Simulation summary

r2SCAN+rVV10 run on clean Cu(100), MoCl5 adsorbed on a full inhibitor layer of aniline (bound by aniline → C6H6N* + ½ H2; 3.9 per nm²), less one molecule per cell,, in-plane cell area 1.01 nm² (remark: the inhibitors move aside, over an unknown barrier) finished: shortest distance from the molecule's Cl to the surface's Cu = 2.30 Å, smallest separation between an Mo atom of the molecule and an N atom of an inhibitor = 2.17 Å, height of the precursor Mo atom above the topmost heavy atom of the undisturbed layer = -1.7 Å, net Bader charge of the adsorbed molecule = -1.07 e